{"formula": "Co6NiRh", "sg": "P-6m2, hexagonal", "xc": "DFT (r2SCAN)", "ΔEf [eV atom⁻¹]": 0.0}